Simulation summary

Within r2SCAN on HSE06 geometries, a V_O-Ga_Zr pair in baddeleyite (zirconia) (charge -2, spin 1/2, on the O site with 3 Zr at a mean 2.09 Å, about C1 symmetry, nucleus: Zr with 6 O at 2.11 to 2.26 Å, with the most spin) (remark: hardly checked against measurements for such a metal; much of the isotropic part may be the PAW potential's error; the isotropic part is numerically unsure by about 3 MHz; the orbital term is left out, and may be large; the isotropic part lacks core polarization; in a test radical the isotropic part was over 25% off the all-electron value) is found to have an isotropic ⁹¹Zr HFCC of 53.8 MHz.
An O_i-W_Hf pair in ordered Hf0.5Zr0.5O2 [#7] (polar orthorhombic phase, Hf and Zr in alternate (001) planes, charge -2, spin 1, about C1 symmetry, nucleus: Zr with 8 O at 2.06 to 2.87 Å, 3.51 Å from the atom with the most spin) was studied in DD-PBE0 on HSE06 geometries (remark: hardly checked against measurements for such a metal; the isotropic part is numerically unsure by about 3 MHz; the isotropic part lacks core polarization), where its isotropic ⁹¹Zr HFCC equals -5.43 MHz.